3C-carborundum, Bi-on-C substitution, charge state +1 | PBEsol | Bi–Si distance to the 4 nearest Si neighbors: 2.35 angstrom | Bi–Si stretching force constant for the 4 nearest Si neighbors: 16.9 eV/Å²